r2SCAN run on TiF3Cl (space group Pm-3m, No. 221) finished: volumetric mass density = 3.728 g/cc, average nearest-neighbor distance ⟨d_NN⟩ = 2.149 Å, lattice parameter a = 3.968 Å, average Ti-site bond length (6 nearest neighbors) = 1.984 Å
PBEsol run on Ag-In-Bi compound Ag2InBi2 (space group P21/m, No. 11) finished: volumetric mass density = 9.928 g/cc, average nearest-neighbor distance ⟨d_NN⟩ = 2.899 Å, lattice parameter a = 5.990 Å, b = 4.389 Å, c-axis length = 9.540 Å, cell angle beta (conventional cell) = 93.34 deg
r2SCAN run on Sr-Co-Cu compound SrCoCu4 (space group P-6m2, No. 187) finished: volumetric mass density = 7.122 g/cc, average nearest-neighbor distance ⟨d_NN⟩ = 2.573 Å, lattice parameter a = 5.230 Å, c-axis length = 3.945 Å, average Co-site bond length (6 nearest neighbors) = 2.483 Å
PBEsol run on ceria (CeO2) (space group Fm-3m, No. 225) finished: volumetric mass density = 7.269 g/cc, average nearest-neighbor distance ⟨d_NN⟩ = 2.337 Å, lattice parameter a = 5.398 Å, average Ce-site bond length (8 nearest neighbors) = 2.337 Å; vs measured: density 7.3 g/cm³ (approximate), a = 5.411 Å (fluorite, powder, after six TPR/OSC redox cycles, XRD)
r2SCAN run on AgSi2AsP2 (space group Cc, No. 9) finished: volumetric mass density = 4.114 g/cc, average nearest-neighbor distance ⟨d_NN⟩ = 2.282 Å, lattice parameter a = 6.663 Å, b = 11.65 Å, c-axis length = 6.570 Å, cell angle beta (conventional cell) = 107.7 deg
PBEsol run on Sr2Pt6Si (strontium platinum silicide) (space group C2/m, No. 12) finished: volumetric mass density = 13.94 g/cc, average nearest-neighbor distance ⟨d_NN⟩ = 2.577 Å, lattice parameter a = 9.738 Å, b = 5.640 Å, c-axis length = 6.156 Å, cell angle beta (conventional cell) = 104.6 deg
r2SCAN run on Ir-Cu-Hg-Ga compound IrCuHgGa (space group I-4m2, No. 119) finished: volumetric mass density = 14.35 g/cc, average nearest-neighbor distance ⟨d_NN⟩ = 2.777 Å, lattice parameter a = 3.948 Å, c-axis length = 7.813 Å, average Hg-site bond length (12 nearest neighbors) = 2.782 Å
HSE06 run on Al7NSb6 (space group I-4m2, No. 119) finished: volumetric mass density = 4.349 g/cc, average nearest-neighbor distance ⟨d_NN⟩ = 2.531 Å, lattice parameter a = 4.180 Å, c-axis length = 40.79 Å, average N-site bond length (4 nearest neighbors) = 2.171 Å
r2SCAN run on CdAg4As2 (cadmium silver arsenide) (space group R-3m, No. 166) finished: volumetric mass density = 8.724 g/cc, average nearest-neighbor distance ⟨d_NN⟩ = 2.745 Å, lattice parameter a = 4.660 Å, c-axis length = 21.07 Å, average Cd-site bond length (14 nearest neighbors) = 3.151 Å
PBEsol run on ordered CuTe0.5S0.5 (space group Cmc21, No. 36) finished: volumetric mass density = 6.047 g/cc, average nearest-neighbor distance ⟨d_NN⟩ = 2.310 Å, lattice parameter a = 4.001 Å, b = 9.926 Å, c-axis length = 7.932 Å, avg. 1NN shell distance (Cu site) = 2.516 Å
HSE06 run on ordered Sn0.5Ge0.5O2 (space group I-4, No. 82) finished: volumetric mass density = 3.606 g/cc, average nearest-neighbor distance ⟨d_NN⟩ = 1.772 Å, lattice parameter a = 5.451 Å, c-axis length = 7.914 Å, average Sn-site bond length (4 nearest neighbors) = 1.933 Å
PBEsol run on Fe4Ga3Ge (iron gallium germanide) (space group R3, No. 146) finished: volumetric mass density = 8.403 g/cc, average nearest-neighbor distance ⟨d_NN⟩ = 2.366 Å, lattice parameter a = 6.605 Å, c-axis length = 7.928 Å, average Fe-site bond length (13 nearest neighbors) = 2.655 Å